Calculated properties

When gas-phase H2O activation by Ru(CH2CHCH2)2 through oxidative addition to yield RuH(CH2CHCH2)2(OH) is calculated with transition-state theory with Eckart tunneling on ωB97M-V//ωB97X-D3(BJ) (remark: this method missed its lab check on rates; may be far slower at low pressure), the log10(k∞/cm³ molecule⁻¹ s⁻¹) at 100 °C is -19.3, the log10(k∞/cm³ molecule⁻¹ s⁻¹) at 200 °C is -18.1, the log10(k∞/cm³ molecule⁻¹ s⁻¹) at 300 °C is -17.3 and the log10(k∞/cm³ molecule⁻¹ s⁻¹) at 400 °C is -16.7.

When a surface Hf atom (bonded to 4 F and 4 O; 2.3 Å below the adsorbate-free surface's top heavy atom) beside intact adsorbed AlMe2Cl on fluorinated monoclinic HfO2(-111), with 18.3 F per nm² (coverage 0.76 per nm²) is calculated with r²SCAN ΔSCF on r²SCAN+rVV10 geometries (remark: its lab check passed, but had no case like this; the surface is metastable, as it has a lower form; a bond of the surface opens; less sure, as electrons probably drifted into a level that the hole pulls down; less sure for a transition metal in a compound), the Hf 4f7/2 chemical shift referenced to the substrate's own Hf 4f7/2 line is 1.09 eV and the final-state term of ΔEB(Hf 4f7/2) relative to the substrate peak is 0.10 eV.

We ran r²SCAN with semicore states on an O atom (bonded to 2 In and 2 Zn at 1.96 to 2.23 Å) in a-In-Zn-O (cation ratio In:Zn = 1:1) (quenched structure 6, no defects) (remark: such values missed their lab check; a learned potential made the glass; the sign means little, as η is near 1) and found that its electric quadrupole coupling constant C_Q of the O-17 nucleus is 1.71 MHz.

We ran PBEsol with a finer k-mesh on r²SCAN+rVV10 geometries on a shorted capacitor of wurtzite Al0.67Sc0.33N (0001) between Pt(111) electrodes (8 cation planes thick, ordered alloy with zigzag chains of the rarer cation, fcc Pt strained to fit the film, abrupt single-domain model, with Ti in place of the metal of the electrode's first plane at its top interface, at the top electrode) (remark: the same calculation in r2SCAN+rVV10 missed its lab check; an electrode reconstructed; includes any change in the interface's bonding) and found that its change in electron Schottky barrier height on polarization reversal (P away from minus toward the electrode) is -0.19 eV.